second transition state in the aqueous cleavage of the Si-H bond of SiH2(NH2)-H (a cluster model of hydrogen-rich nitride or polysilazane) by HF, 3 further explicit waters, etchant at 1 mol/L, associative path; at this point: Si-O forms
functional: ωB97M-V/SMD//B3LYP-D4
Si-H Wiberg bond order (bond to the leaving group): 0.86
intrinsic atomic orbital charge on the central Si: 1.02 e
intrinsic atomic orbital charge on the leaving H: -0.23 e
Si-O Wiberg bond order (forming bond): 0.06

first transition state in the aqueous cleavage of the Si-H bond of SiH(NH2)2-H (a cluster model of hydrogen-rich nitride or polysilazane) by F⁻, 3 further explicit waters, etchant at 1 mol/L, associative path; at this point: Si-O forms and 2 H transfers
functional: ωB97M-V/SMD//B3LYP-D4
Si-H Wiberg bond order (bond to the leaving group): 0.84
intrinsic atomic orbital charge on the central Si: 1.26 e
intrinsic atomic orbital charge on the leaving H: -0.25 e
Si-O Wiberg bond order (forming bond): 0.40